Relaxed structures from a DFT study of the aqueous cleavage of the Si-O bond of Si(CH2OH)(OH)2-OSiH3 (a cluster model of a low-k film or a silane's monolayer) by HF with H3O⁺; 3 further explicit waters, its parts already together

They can include metastable forms and fragments. Learned potentials proposed many of the starting structures.

The reactants' complex (1 C, 1 F, 18 H, 8 O and 2 Si atoms, charge +1, singlet), relaxed in B3LYP-D4 in a continuum of water:
30
pbc="F F F"
O -1.125 -0.785 -1.72
C 0.288 -1.093 -1.802
Si 1.3 0.185 -0.881
O 0.813 0.312 0.687
O 1.203 1.678 -1.536
O 2.844 -0.308 -1
Si 4.46 -0.004 -0.9
F -0.919 3.246 -0.847
O -1.099 2.182 1.282
O -0.131 -1.878 2.016
O -3.429 0.7 1.421
O -2.213 -1.415 0.499
H -1.597 -1.266 -2.419
H 0.599 -1.094 -2.86
H 0.48 -2.104 -1.402
H 0.584 -0.503 1.195
H 0.429 2.256 -1.354
H 4.816 1.129 -1.788
H 5.178 -1.226 -1.331
H 4.825 0.326 0.498
H -1.049 2.808 0.096
H -0.409 1.479 1.187
H -4.149 1.012 0.848
H -1.956 1.701 1.363
H 0.293 -2.741 1.877
H -0.258 -1.797 2.976
H -2.708 -0.61 0.869
H -3.827 0.59 2.302
H -1.792 -1.149 -0.406
H -1.451 -1.632 1.129

The products' complex (1 C, 1 F, 18 H, 8 O and 2 Si atoms, charge +1, singlet), relaxed in B3LYP-D4 in a continuum of water:
30
pbc="F F F"
O 1.39 -0.654 1.353
C 1.062 0.383 2.3
Si -0.237 1.58 1.679
O -0.501 2.836 2.686
O 0.063 2.062 0.149
O -0.644 -1.954 0.321
Si -1.899 -2.478 1.284
F -1.673 0.84 1.667
O 1.49 -0.709 -3.072
O -1.75 1.388 -1.825
O -0.911 -0.997 -2.049
O 2.163 0.782 -0.854
H 3.019 1.228 -0.938
H 0.691 -0.112 3.211
H 1.974 0.934 2.591
H 0.181 3.516 2.803
H -1.193 1.751 -1.097
H -1.626 -2.115 2.693
H -3.155 -1.849 0.814
H -2.02 -3.951 1.158
H 0.859 1.672 -0.314
H 1.495 -0.266 -3.936
H 1.992 -1.531 -3.199
H 2.016 0.289 -1.695
H -2.666 1.442 -1.507
H -1.288 -0.034 -1.957
H -0.799 -1.385 -1.108
H 0.005 -0.926 -2.468
H 1.815 -0.242 0.565
H 0.147 -1.499 0.745

An intermediate (1 C, 1 F, 18 H, 8 O and 2 Si atoms, charge +1, singlet), relaxed in B3LYP-D4 in a continuum of water:
30
pbc="F F F"
O -0.864 -2.281 0.701
C -0.117 -1.677 -0.392
Si 1.527 -0.899 0.15
O 2.965 -1.281 -0.616
O 1.538 0.157 1.477
O 1.323 0.491 -0.966
Si 2.416 1.146 -2.023
F 1.752 -2.258 1.272
O -3.032 0.463 -0.935
O -0.781 1.842 -0.638
O -0.706 1.518 1.94
O -2.377 -0.428 1.485
H -1.755 -1.24 1.258
H 0.083 -2.451 -1.155
H -0.794 -0.946 -0.851
H 3.434 -2.038 -0.237
H -0.707 2.149 2.677
H 1.776 2.37 -2.57
H 2.715 0.232 -3.15
H 3.679 1.535 -1.35
H -1.772 0.329 1.788
H -3.071 -0.234 -1.611
H -3.836 0.995 -1.058
H 0.072 1.253 -0.822
H -1.604 1.323 -0.885
H -0.817 1.923 0.369
H 0.193 1.086 1.898
H 1.729 -0.306 2.307
H -2.75 -0.125 0.603
H -0.219 -2.648 1.332

An intermediate (1 C, 1 F, 18 H, 8 O and 2 Si atoms, charge +1, singlet), relaxed in B3LYP-D4 in a continuum of water:
30
pbc="F F F"
O 1.654 -0.758 1.23
C 1.361 0.672 1.405
Si -0.506 1.047 1.452
O -1.395 0.698 2.823
O -1.299 1.706 0.116
O -0.862 -0.623 0.819
Si -2.093 -1.635 1.293
F -0.111 2.638 2.016
O 1.828 0.047 -2.565
O -2.285 0.777 -2.196
O -0.472 -0.911 -1.764
O 3.219 -1.197 -0.599
H 2.371 -0.96 0.427
H 1.846 0.978 2.341
H 1.842 1.213 0.576
H -1.464 1.426 3.457
H -2.074 1.182 -1.312
H -1.823 -2.239 2.618
H -3.398 -0.934 1.311
H -2.149 -2.72 0.281
H -1.282 2.675 0.112
H 1.873 1.017 -2.515
H 2.033 -0.175 -3.489
H 2.838 -0.724 -1.383
H -3.178 0.406 -2.116
H -1.233 -0.275 -2.085
H -0.523 -0.828 -0.754
H 0.411 -0.528 -2.075
H 4.088 -0.797 -0.431
H 0.783 -1.179 1.007

An intermediate (1 C, 1 F, 18 H, 8 O and 2 Si atoms, charge +1, singlet), relaxed in B3LYP-D4 in a continuum of water:
30
pbc="F F F"
O 2.098 0.327 1.485
C 0.713 -0.094 1.467
Si -0.5 1.208 0.834
O -1.725 1.748 1.811
O -0.593 1.503 -0.803
O -1.779 -0.33 0.567
Si -3.279 -0.558 1.317
F 0.527 2.518 1.093
O 1.725 1.996 -2.148
O 1.78 -1.968 -1.845
O -0.927 -2.124 -1.127
O 2.954 0.115 -0.933
H 2.496 -0.739 -1.282
H 0.681 -0.996 0.84
H 0.41 -0.405 2.483
H -1.575 2.595 2.256
H 0.834 -2.022 -1.571
H -3.104 -0.628 2.78
H -4.213 0.516 0.928
H -3.758 -1.86 0.798
H -1.196 0.953 -1.324
H 0.843 1.928 -1.703
H 2.053 2.887 -1.947
H 2.518 0.905 -1.435
H 2.184 -2.797 -1.545
H -1.08 -3.023 -0.789
H -1.469 -1.048 -0.076
H -1.446 -2.075 -1.947
H 2.683 0.214 0.049
H 2.145 1.255 1.769
